orthorhombic Fe<sub>2</sub>CuSr<sub>3</sub>O<sub>8</sub> (#25); r²SCAN+U; incompressibility 137 GPa
tetragonal Ga<sub>2</sub>Mg<sub>6</sub>Ca (#123); r²SCAN; imaginary part of the interband dielectric function at 0.5 eV 86; imaginary part of the interband dielectric function at 0.75 eV 65; imaginary part of the interband dielectric function at 1 eV 41; imaginary part of the interband dielectric function at 1.25 eV 36; imaginary part of the interband dielectric function at 1.5 eV 35; imaginary part of the interband dielectric function at 2 eV 20
trigonal AuPt<sub>2</sub>Mg<sub>6</sub> (#164); r²SCAN; average QTAIM atomic volume of Mg 6.5 Å³; average QTAIM atomic volume of Pt 44.4 Å³; average QTAIM atomic volume of Au 34.6 Å³
rhombohedral ZnNa<sub>3</sub>K<sub>3</sub>F<sub>8</sub> (#166); HSE; theoretical VBM–CBM gap 7.16 eV
orthorhombic RhMg<sub>2</sub>Y (#63); r²SCAN; imaginary part of the interband dielectric function at 3 eV 11; imaginary part of the interband dielectric function at 5 eV 4.9
monoclinic InAtBr (#8); r²SCAN; r2SCAN-calculated gap in the absence of spin-orbit effects 2.30 eV
K4AgAuP2 (C2/m); r²SCAN+rVV10; theoretical smallest direct gap 1.30 eV; theoretical band gap with SOC 1.21 eV
LaCoNi2Ga4 (R-3m); r²SCAN; (ρλ)_max (worst transport axis) 31.6 ×10⁻¹⁶ Ω m²